| Formula | Space group | System | Theory | Remark | Result |
|---|---|---|---|---|---|
| a-In–Ga–Zn–O with cation ratio In:Ga:Zn = 2:1:3 | - | O atom (bonded to 2 In and 1 Ga; 2.89 Å from the defect) at interstitial H (charge -1; as H on metal; nearest metals Zn at 1.6 Å, In at 1.9 Å, Zn at 2.4 Å, Zn at 2.5 Å and Ga at 2.9 Å) | DFT-r2SCAN | such values missed their lab check; a learned potential made the glass; usually not the lowest form at this charge | ¹⁷O quadrupolar coupling constant C_Q 5.85 MHz; electric-field-gradient (EFG) asymmetry η 0.50 |
| β-phase Si3N4 (10-10) surface functionalized with NH2 at 4.5 groups/nm² and NH at 4.5 groups/nm² | - | etch step (*N)SiF3 + HF(g) → *NH + SiF4(g) (HF breaking the last Si-N back bond, with a neighbouring group of the surface as the proton's relay; once the site has reacted with 2 HF; the site also has a dative bond to *NH2), simulation box with 1.32 nm² in-plane area | RPBE//r2SCAN+rVV10 | not checked against measurements | binding energy of the reactant to the surface (negative if bound) -0.41 eV; overall reaction energy (isolated reactants to isolated products) -1.07 eV; ΔE (separated reactants → adsorbed products) -0.84 eV; desorption energy E_des of the volatile product -0.23 eV |
| amorphous gallium-zinc oxide (5:1 Ga:Zn) | - | Ga atom (neighbours O at 1.84, 1.84 and 1.86 Å; H at 1.62 Å; nearest metal Ga at 3.05 Å; 1.62 Å from the defect) at an O vacancy with one H 2.2 Å away (charge -1; as H on metal; the missing O was bonded to 2 Ga and 1 Zn; the metals nearest to the vacant site are Ga at 1.6 Å, Ga at 1.7 Å, Zn at 2.4 Å, Ga at 3.0 Å and Ga at 3.1 Å) | LAK on r2SCAN geometries | such values missed their lab check; a learned potential made the glass; metals trap two of the electrons; the sign means little, as η is near 1 | nuclear quadrupole coupling constant C_Q of ⁷¹Ga -6.2 MHz; electric-field-gradient (EFG) asymmetry η 0.91 |
| beta-Ga2O3 | C2/m | Li_{Ga}–H_{i} center, charge 0, spin 1/2, on the Ga site with 4 O at a mean 1.84 Å, about C1 symmetry, nucleus: Ga with 4 O at 1.83 to 1.86 Å, 3.28 Å from the atom with the most spin | PBEsol on HSE06 geometries | the isotropic part lacks core polarization | isotropic hf interaction constant a of ⁶⁹Ga -22.0 MHz; ⁶⁹Ga anisotropic hyperfine parameter b (A∥ = a + 2b) 0.68 MHz |
| alpha-Al2O3 | R-3c | F_{O}–Zr_{Al} center, charge +1, spin 1/2, about C1 symmetry, nucleus: Al with 6 O at 1.84 to 2.00 Å, 3.56 Å from the atom with the most spin | DD-PBE0 on HSE06 geometries | the isotropic part lacks core polarization | ²⁷Al isotropic hyperfine coupling constant 17.9 MHz; ²⁷Al dipolar hyperfine coupling b (A_∥ = a_iso + 2b) 1.17 MHz |
| a-In–Ga–Zn–O with cation ratio In:Ga:Zn = 1:1:4 | - | Zn atom (bonded to 4 O; 2.00 Å from the defect) at an O vacancy (charge +2; the missing O was bonded to 1 In and 3 Zn; nearest metals Zn at 1.8 Å, Zn at 2.0 Å, Zn at 2.2 Å, In at 2.4 Å and Ga at 3.5 Å) | DFT-r2SCAN | not checked against measurements; a learned potential made the glass; without the cell's charged background, about 0.2 eV higher per unit of positive charge; with the core hole its sign may differ | initial-state Zn 1s binding energy relative to the average for zinc in the defect-free film 0.88 eV; ΔE_B(Zn 1s, initial state) with respect to the same site in the defect-free cell 0.69 eV |
| gas-phase oxidative addition CoCp(CO) + GeH4 → CoH(GeH3)Cp(CO) | - | - | ωB97X-D3(BJ) | - | net atomic charge of Co in the product from Hirshfeld population analysis -0.03 e |
| gaseous Fe(CO)2(NO)2 | - | name: dicarbonyldinitrosyliron | binary-encounter-Bethe (BEB) theory on Hartree-Fock orbitals with an ωB97M-V threshold | not checked against measurements; its ionization threshold is unsure; spin-contaminated | total electron impact ionisation cross-section at 70 eV 11.9 Å²; total electron impact ionisation cross-section at 100 eV 12.6 Å²; total electron impact ionisation cross-section at 200 eV 11.4 Å²; total electron impact ionisation cross-section at 500 eV 7.43 Å²; total electron impact ionisation cross-section at 1000 eV 4.72 Å² |
| gas-phase reaction between SiH(CH3)3 and SiHCl yielding the insertion product CH3SiH(CH3)SiHClCH3 | - | - | ωB97X-D3(BJ) | - | d(Si-C) for the reacting bond of reactant 1 1.87 Å; Mayer bond order of the reacting Si-C bond in the first reactant 1.11; first reactant's Hirshfeld charge on silicon 0.36 e |
| diamond (C) | - | Mg_{C}–V_{C} center, charge -2, spin 1, about D3d symmetry, nucleus: C with 4 C at 1.53 to 1.55 Å, 2.43 Å from the atom with the most spin, mean of 6 alike | r2SCAN on HSE06 geometries | - | spin density integrated over the atom's Voronoi cell 0.016 electrons |
| YAG (Y3Al5O12) | Ia-3d | Li_{Y}, under the most favourable growth conditions for the dopant, Δμ_Li = -2.97 eV and Δμ_Y = -8.29 eV relative to the elemental phases | r2SCAN with HSE06 band edges + a polaron self-interaction correction | not checked against measurements | defect formation energy at the valence band maximum (q = -1) 5.33 eV |
| chlorine-covered germanium (001) 2×1 surface | - | reaction SiH3(g) + Cl* → SiH3Cl(g) (abstraction by a radical) at a surface Sn atom next to Ge, slab model with a 2.56 nm² lateral cell | HSE06-D3(BJ)//r2SCAN+rVV10 with a CCSD(T) cluster correction | r2SCAN+rVV10 missed its lab check on barriers; no saddle was found | overall reaction barrier, maximum energy rise from any state to a subsequent state, including product desorption 0.32 eV |
| bixbyite In2O3 | Ia-3 | N_{i}, charge +2, spin 1/2, about C1 symmetry, nucleus: In with 5 O at 2.08 to 2.20 Å, 3.49 Å from the atom with the most spin | DFT-HSE06 | the isotropic part lacks core polarization | smallest-magnitude principal value of the ¹¹⁵In hyperfine tensor 7.14 MHz; A(¹¹⁵In) principal value (second largest in magnitude) 7.48 MHz; ¹¹⁵In HFC tensor principal value of greatest magnitude 12.1 MHz |
| a-In–Ga–Zn–O with cation ratio In:Ga:Zn = 3:1:2 | - | H atom (of a hydroxyl; nearest O at 0.968 and 2.30 Å; its O has Zn at 1.89 Å (which has 4 O), Zn at 1.97 Å (5 O)) at interstitial H (charge -1; as a hydroxyl; nearest metals Zn at 2.4 Å, Zn at 2.5 Å, Ga at 2.9 Å, Ga at 3.2 Å and In at 3.3 Å) | DFT-r2SCAN | such values missed their lab check, which had only other elements; a learned potential made the glass; it may ionize in a larger cell; metals trap two of the electrons, and in HSE06 such forms are almost never as stable as charge +1; includes a lasting rearrangement of the glass | nuclear quadrupole coupling constant C_Q of ²H 0.293 MHz; electric-field-gradient (EFG) asymmetry η 0.06 |
| amorphous In-Ga-Zn oxide (In:Ga:Zn = 1:2:1) | - | O atom (bonded to 1 In, 1 Ga and 1 Zn; 2.97 Å from the defect) at interstitial H (charge +1; as a hydroxyl; nearest metals Zn at 2.3 Å, In at 2.4 Å, Ga at 2.6 Å, In at 2.6 Å and Ga at 2.8 Å) | DFT-r2SCAN | not checked against measurements; a learned potential made the glass; without the cell's charged background, about 0.2 eV higher per unit of positive charge; with the core hole its sign may differ | initial-state O 1s binding energy relative to the average for oxygen in the defect-free film -0.21 eV; ΔE_B(O 1s, initial state) with respect to the same site in the defect-free cell 0.10 eV |
| SiH3Cl on tetragonal MoSi2(112), Si-terminated, precovered with CO (9.7 nm⁻²) | - | slab area 1.24 × 10⁻¹⁴ cm² per cell | rev-vdW-DF2 | this method missed its lab check on clean surfaces; the surface itself rearranges; the layer rearranges into a lower form than its reference; an adsorbed state may be short-lived; the layer has a lower arrangement that the search missed; may include a further rebuilding of the surface | E_ad (negative = bound) -0.30 eV; change in E_ads with respect to the pristine surface (positive = less strongly bound) 0.04 eV |
| gaseous Mn(EtCp)(OH) | - | name: (ethylcyclopentadienyl)(hydroxo)manganese | G0W0@ωB97X-D3(BJ)//ωB97X-D3(BJ) | not checked against measurements | binding energy of occupied level 19, counted from the highest, with levels of like energy grouped 13.6 eV; binding energy of occupied level 20, counted from the highest, with levels of like energy grouped 13.7 eV; binding energy of occupied level 21, counted from the highest, with levels of like energy grouped 13.8 eV; binding energy of occupied level 22, counted from the highest, with levels of like energy grouped 13.9 eV; binding energy of occupied level 23, counted from the highest, with levels of like energy grouped 14.6 eV; binding energy of occupied level 24, counted from the highest, with levels of like energy grouped 14.7 eV |
| dissociation of adsorbed (CH3)2NNH2 into adsorbed CH3N(CH2)NH2 and H on the Ru(0001) surface precovered with 1.9 MeCp ligands per nm² | - | slab area 1.59 × 10⁻¹⁴ cm² per cell | r2SCAN+rVV10//rev-vdW-DF2 | the same calculation in rev-vdW-DF2 missed its lab check on clean surfaces' barriers; any barrier to entering the layer is left out | TS energy vs. gas-phase reactant -0.92 eV |
| zinc-blende CdTe | F-43m | Pb on Cd's site, net spin 0 μB at charge +2 and 1 μB at charge +1 | DFT-r2SCAN | one charge would lose its carrier to a band; such values missed their lab check | Franck–Condon shift d_FC in charge state +2, from the geometry of charge state +1 0.16 eV; HR factor, q = +2, starting at the q = +1 geometry 13; energy of the effective phonon mode at charge +2, 1D configuration coordinate for the +2/+1 transition 11 meV; Franck–Condon shift d_FC in charge state +1, from the geometry of charge state +2 0.22 eV; HR factor, q = +1, starting at the q = +2 geometry 17; energy of the effective phonon mode at charge +1, 1D configuration coordinate for the +2/+1 transition 12 meV |
| amorphous indium-zinc oxide (5:1 In:Zn) | - | Zn atom (neighbours O at 1.89, 2.02, 2.03 and 2.05 Å; nearest metal In at 2.77 Å; 1.33 Å from the defect) at an O vacancy (charge +2; the missing O was bonded to 3 In and 1 Zn; nearest metals Zn at 1.3 Å, In at 2.3 Å, In at 2.4 Å, In at 2.9 Å and Zn at 3.2 Å) | DFT-r2SCAN | not checked against measurements; a learned potential made the glass; includes a lasting rearrangement of the glass; without the cell's charged background, about 0.2 eV higher per unit of positive charge; with the core hole its sign may differ | initial-state Zn 1s binding energy relative to the average for zinc in the defect-free film 0.85 eV; ΔE_B(Zn 1s, initial state) with respect to the same site in the defect-free cell 0.81 eV |
| 8-formula-unit SrTiO3 perovskite supercell with 2 Ba substituted for Sr and 2 Hf for Ti | - | Cc structure, single quasi-random supercell, no applied stress, pseudo-cubic axes a, b, c from shortest to longest | r2SCAN+rVV10 | not checked against measurements | length of lattice vector a 3.967 Å; cell length b 3.967 Å; unit cell parameter c 3.995 Å; volume per formula unit 62.85 Å³; average bond angle at the anions bridging octahedra 168.6 deg; largest deviation of α, β or γ from 90° 0.1 deg |
| Ge(100)-(2×1), with one H on each dimer atom | - | O atom (in HO3; bonded to H and O) of reacted O3 (turned into HO3 (with H from the slab, on Ge)), coverage 0.78 per nm² | r2SCAN+rVV10 | other products may be lower | interatomic distance between bonded O and H atoms 0.97 Å; bonded O–O distance 1.43 Å; height along the surface normal, measured from the adsorbate-free slab's topmost heavy atom 2.8 Å |
| amorphous In-Ga-Zn oxide (In:Ga:Zn = 3:2:1) | - | O atom (bonded to 2 In, 1 Ga and 1 Zn; 2.62 Å from the defect) at an O vacancy (charge 0; the missing O was bonded to 1 In, 1 Ga and 1 Zn; nearest metals Zn at 1.5 Å, Ga at 1.7 Å, In at 2.5 Å, In at 3.1 Å and Ga at 3.4 Å) | HSE06 on r2SCAN geometries | such values missed their lab check; a learned potential made the glass | ¹⁷O quadrupolar coupling constant C_Q -2.55 MHz |
| monoclinic (P21/c) HfO2 with Lu on 6.25% of the cation sites and compensating vacancies on 1.56% of the O sites | - | clamped to the polar phase's (111) plane at -2% biaxial strain, in its own lowest orientation, one quasi-random Hf30Lu2O63 cell | r2SCAN+rVV10 | not checked against measurements; the monoclinic phase is strongly distorted | pseudocubic short-axis length 5.040 Å; intermediate pseudocubic lattice parameter 5.142 Å; largest pseudocubic lattice parameter 5.330 Å |
| amorphous gallium-zinc oxide (2:1 Ga:Zn) | - | O atom (bonded to 3 Ga; 3.61 Å from the defect) at an O vacancy (charge +2; the missing O was bonded to 2 Ga and 1 Zn; nearest metals Zn at 2.2 Å, Ga at 2.7 Å, Ga at 3.3 Å, Ga at 3.5 Å and Zn at 3.5 Å) | LAK on r2SCAN geometries | such values missed their lab check; a learned potential made the glass | ¹⁷O quadrupolar coupling constant C_Q 5.65 MHz |
| triclinic Ge4Se3S | P-1 | H_{Se}, chemically ordered alloy, 2i position with 3 germanium neighbours averaging 2.57 Å away, growth most favourable to incorporation there, hydrogen and selenium chemical potentials of -0.71 and -0.48 eV with respect to their elemental values | r2SCAN+rVV10 with HSE06 band edges | not checked against measurements | defect formation energy at the valence band maximum (q = +1) 1.77 eV; defect formation energy at the valence band maximum (q = 0) 2.52 eV; defect formation energy at the valence band maximum (q = -1) 2.88 eV; formation energy for E_F in the middle of the band gap 2.15 eV |
| hydroxylated monoclinic ZrO2(-111) surface (4.5 bridging OH/nm²) | - | C atom (bonded to 3 H and C; one of 2 alike) of intact adsorbed ZnEt2, surface concentration Γ = 0.75 nm⁻² | HSE06 ΔSCF on r2SCAN+rVV10 geometries | not checked against measurements; a bond of the surface opens | C 1s XPS binding-energy shift relative to C bonded to 3 H and C in gaseous diethylzinc (DEZ) -1.41 eV |
| amorphous gallium-zinc oxide (1:1 Ga:Zn) | - | O atom (of a hydroxyl; neighbours Ga at 1.89 Å (which has 4 O), Ga at 2.15 Å (5 O); H at 0.999 Å; 1.0 Å from the defect) at interstitial H (charge +1; as a hydroxyl; nearest metals Ga at 2.4 Å, Zn at 2.6 Å, Zn at 2.6 Å, Ga at 2.6 Å and Zn at 2.7 Å) | HSE06 ΔSCF on r2SCAN geometries | a learned potential made the glass; without the cell's charged background, about 0.2 eV higher per unit of positive charge | oxygen 1s core-level binding energy minus its mean value in the film without defects 1.30 eV |
| reaction AlH(CH3)2* → AlH(CH3)* + CH3* on Al-terminated RuAl(100) precovered with 1.9 dmbd per nm² | - | 1.61 nm² cell, dmbd: 2,3-dimethylbutadiene | r2SCAN+rVV10//rev-vdW-DF2 | the same calculation in rev-vdW-DF2 missed its lab check on clean surfaces' barriers; the program warned about an electronic state | transition-state energy relative to the separately adsorbed products 0.79 eV |
| Ir(001)/P4mm-KNbO3(001)/Ir(001) junction in short circuit | - | 16 cation planes with NbO2 bottom and KO top terminal layers, strained fcc Ir electrodes fitted to the film, abrupt single-domain model, polarized toward the top interface after self-switching from the opposite polarity, planes numbered in the direction of P | r2SCAN+rVV10 | not checked against measurements | out-of-plane polar cation–anion displacement in cation layer 7 0.15 Å; out-of-plane polar cation–anion displacement in cation layer 8 0.09 Å; out-of-plane polar cation–anion displacement in cation layer 9 0.15 Å; out-of-plane polar cation–anion displacement in cation layer 10 0.09 Å; out-of-plane polar cation–anion displacement in cation layer 11 0.15 Å; out-of-plane polar cation–anion displacement in cation layer 12 0.09 Å |
| orthorhombic HfO2 | Pca2_1 | F_{O}–Mg_{Hf} center, lowest formation energy configuration for each q | DD-r2SCAN | not checked against measurements | lowest principal value of the defect elastic dipole, q = -3, Fermi energy at the valence-band maximum (expansion positive) 1.4 eV; middle principal elastic dipole moment at charge -3, Fermi level at VBM (sign convention: positive expands the crystal) 6.9 eV; largest principal value of the elastic dipole tensor in charge state -3 with the Fermi level at the VBM (positive for lattice expansion) 20.7 eV |
| RhAl | Pm-3m | dissolved Cr, rich limits set by the pure elements or spontaneous vacancies, ignoring other compounds | DFT-r2SCAN | this method missed its lab check | equilibrium activation energy Q for diffusion via Al vacancies in the Rh-rich limit, measured from its lowest-energy site 3.01 eV; equilibrium E_a for Al-vacancy-assisted diffusion from the ground-state site, Al-rich 6.12 eV |